{"compound": "Sc3GeO", "space_group": "Pm-3m", "method": "LDA", "formation enthalpy [eV per atom]": -1.78}
{"compound": "Ca3CoC4", "space_group": "C2/m", "system": "+1% biaxial strain in the (100) plane", "method": "PBEsol", "calculated bandgap energy [eV]": 0.00}
{"compound": "LaIrZn", "space_group": "P-6m2", "system": "+2.4% uniaxial strain along [1-100], other dimensions held", "method": "PET-MAD-S 1.6 (machine-learned potential)", "remark": "without LO-TO splitting", "ω_max(Γ) [cm-1]": 189}
{"compound": "Ba4BiTeSBr", "space_group": "I-4m2", "method": "r2SCAN+SOC", "harmonic mean of the directional hole effective masses [m_0]": 0.322}
{"compound": "ordered W0.5Mo0.5PtAl2", "space_group": "Pmmm", "method": "HSE06", "formation enthalpy [eV per atom]": -0.43}
{"compound": "Pd", "system": "under uniaxial strain of -1.6% in the [111] direction", "method": "HSE06", "N(E) within ~0.2 eV of EF [states/eV per atom]": 1.467, "average Fermi velocity [10⁵ m/s]": 3.846, "ΔE vs. the undeformed cell [meV per atom]": 1.491, "uniaxial stress σ (positive in tension) [GPa]": -2.116}
{"compound": "TiW5 intermetallic", "space_group": "P-3m1", "method": "PBEsol", "calculated bandgap energy [eV]": 0.00}
{"compound": "Ag4CuIn intermetallic", "space_group": "P3m1", "method": "MS1", "remark": "doubtful: it includes the strain energy of another functional's geometry", "formation enthalpy [eV per atom]": 0.08}
{"compound": "HfTeH2", "space_group": "R3m", "method": "HSE06", "lowest optical phonon frequency at Γ (imaginary shown as negative) [cm-1]": 140.5}
{"compound": "BaPtTeO6", "space_group": "P312", "method": "r2SCAN", "calculated bandgap energy [eV]": 2.62}
{"compound": "ordered Mg0.5Cd0.25Zn0.25Se", "space_group": "R3m", "method": "MACE-MPA-0 (machine-learned potential)", "remark": "without LO-TO splitting", "ω_max(Γ) [cm-1]": 308}
{"compound": "BaLaNi2As2", "space_group": "P-3m1", "method": "r2SCAN", "formation enthalpy [eV per atom]": -1.02}